Computed values

r2SCAN+rVV10 predicts that the (100) CaNi2O5 surface (Pmmn, no. 59) (t_film = 3.6 Å) (remark: doubtful: it includes the strain energy of another functional's geometry) has a surface formation energy of 0.67 J/m². mBEEF predicts that O_N (site 1 of 8) in ScInAl2N4 (P3m1, no. 156) (site fraction 1/32) has a computed largest spacing between adjacent energy levels near the Fermi level of 1.681 eV and a computed electronic gap between occupied and empty levels of 0.000 eV. HSE06+D3(BJ) predicts that neutral V_S (site 2 of 3) in Pt4S3Te5 (P3m1, no. 156) (36-atom simulation cell, with respect to the elemental phases) (remark: doubtful: it includes the strain energy of another functional's geometry) has a ΔE_f of 1.97 eV. rev-vdW-DF2 gives Sb_Te in HfTaSe3Te (P3m1, no. 156) (site fraction 1/4) a DOS within ~0.4 eV of E_F of 0.376 states/eV per atom.